Calculated properties

Crystal	Symmetry	Method	Result
TlErTe2	No. 166	r2SCAN+rVV10	average net Bader charge per Tl atom 0.50 e; average net Bader charge per Er atom 1.78 e; average net Bader charge per Te atom -1.14 e
LiBiIn2Cl6	P21/c	r2SCAN+rVV10	average net Bader charge per Li atom 0.92 e; average net Bader charge per Bi atom 1.76 e; average net Bader charge per In atom 0.82 e; average net Bader charge per Cl atom -0.72 e
CoCrS3	No. 11	r²SCAN	average net Bader charge per Co atom 0.80 e; average net Bader charge per Cr atom 1.36 e; average net Bader charge per S atom -0.72 e
Ac2NTeF	I-4m2	r2SCAN+rVV10	average net Bader charge per Ac atom 2.05 e; average net Bader charge per N atom -1.86 e; average net Bader charge per Te atom -1.39 e; average net Bader charge per F atom -0.86 e